Calculated properties

* amorphous indium-zinc oxide (1:1 In:Zn), O atom (bonded to 4 In at 2.16 to 2.48 Å), defect-free, quenched sample 2: DFT (r2SCAN) (remark: such values missed their lab check; a learned potential made the glass) quadrupole coupling C_Q of ¹⁷O 2.89 MHz, field-gradient asymmetry η 0.74
* amorphous indium-zinc oxide (1:5 In:Zn), O atom (bonded to 4 Zn; 3.27 Å from the defect) (the higher in coupling of 2 such) at an O vacancy (charge +2; the missing O was bonded to 4 Zn; nearest metals Zn at 1.9 Å, Zn at 2.3 Å, Zn at 2.3 Å, Zn at 2.6 Å and Zn at 3.1 Å): LAK on r²SCAN geometries (remark: such values missed their lab check; a learned potential made the glass) quadrupole coupling C_Q of ¹⁷O -1.45 MHz
* amorphous indium-zinc oxide (1:3 In:Zn), O atom (bonded to 1 In and 3 Zn; to 4 Zn without the defect; 2.29 Å from the defect) at an O vacancy (charge 0; the missing O was bonded to 1 In and 3 Zn; nearest metals Zn at 1.8 Å, Zn at 1.8 Å, Zn at 1.8 Å, In at 2.2 Å and Zn at 3.1 Å): DFT (r2SCAN) (remark: such values missed their lab check; a learned potential made the glass; includes a lasting rearrangement of the glass) quadrupole coupling C_Q of ¹⁷O 1.77 MHz, field-gradient asymmetry η 0.73
* low-density amorphous InGaZnO4 (5.24 g/cm³), O atom (bonded to 2 In, 1 Ga and 1 Zn; to 2 In and 1 Ga without the defect; 3.99 Å from the defect) at interstitial H (charge +1; as a hydroxyl; nearest metals Zn at 2.4 Å, In at 2.5 Å, In at 2.7 Å, In at 2.7 Å and Zn at 3.6 Å): HSE06 on r²SCAN geometries (remark: such values missed their lab check; a learned potential made the glass) quadrupole coupling C_Q of ¹⁷O -3.45 MHz